Calculated properties

Calculations on the (110) surface of B2 CoAl (Pm-3m) (6.0 Å film) with LDA yield a DOS within ~0.2 eV of EF of 0.828 states/eV per atom.
Calculations on ZrTi2N3(001) (Immm) (9.2 Å thick film) with r²SCAN yield a DOS within ~0.2 eV of EF of 0.348 states/eV per atom.
Calculations on TiMoSi2(100) (Pmn21) (3.9 Å thick film) with PBEsol yield a DOS within ~0.2 eV of EF of 0.892 states/eV per atom.
Calculations on CrTaC2(10-10) (R-3m) (5.3 Å thick film) with PBE yield a DOS within ~0.2 eV of EF of 0.503 states/eV per atom, a spin polarization near the Fermi level of -0.13 % and a maximum local spin moment of 0.847 Bohr magnetons.
Calculations on Fe2CoPt (Cmcm) with WC yield a DOS within ~0.2 eV of EF of 0.784 states/eV per atom, a spin polarization near the Fermi level of -56.88 % and a maximum local spin moment of 2.771 Bohr magnetons.
Calculations on B20 MnSi(001) (6.7 Å thick film) with LDA yield a DOS within ~0.2 eV of EF of 0.745 states/eV per atom, a spin polarization near the Fermi level of -25.12 % and a maximum local spin moment of 2.503 Bohr magnetons.
With LDA, we obtain for the (010) surface of NbSn2 (Fddd) (7.4 Å film) a DOS within ~0.2 eV of EF of 0.717 states/eV per atom.
Calculations on Fe3Sn(0001) (P63/mmc) (4.3 Å thick film) with PBEsol yield a DOS within ~0.2 eV of EF of 1.116 states/eV per atom, a spin polarization near the Fermi level of -68.67 % and a maximum local spin moment of 2.433 Bohr magnetons.
With PBE, we obtain for TiW(010) (Cmmm) (11.3 Å thick film) a DOS within ~0.2 eV of EF of 1.378 states/eV per atom.
With BLYP, we obtain for ZrSi2-type HfSi2 a DOS within ~0.2 eV of EF of 0.225 states/eV per atom.
With r²SCAN, we obtain for HfNbW2C3 (R3m) a DOS within ~0.2 eV of EF of 0.233 states/eV per atom.
With r²SCAN, we obtain for the (001) surface of FeSb2 (Pnnm) (4.7 Å film) (remark: doubtful) a DOS within ~0.2 eV of EF of 1.013 states/eV per atom.
With PBE, we obtain for L11 PtAg(10-10) (R-3m) (4.9 Å thick film) (remark: doubtful) a DOS within ~0.2 eV of EF of 0.709 states/eV per atom.
With r²SCAN, we obtain for a thin (010)-oriented layer of Th2SiGe (~12 Å thick, indexed on the ordered crystal's axes, outermost Th replaced by Zr) a DOS within ~0.2 eV of EF of 0.920 states/eV per atom.
Calculations on AuPdZn2(110) (Fm-3m) (8.8 Å thick film) with PBE (remark: doubtful) yield a DOS within ~0.2 eV of EF of 0.382 states/eV per atom.
Calculations on the (11-20) surface of Si2CGe (R3m) (5.2 Å film) with PBE yield a DOS within ~0.2 eV of EF of 0.319 states/eV per atom.